Simulation summary

We ran OFR2 on a neutral Ta-on-W antisite in Ta2WAl [P4/mmm] (32-atom cell) and found that its DOS within ~0.4 eV of E_F is 0.576 states/eV per atom.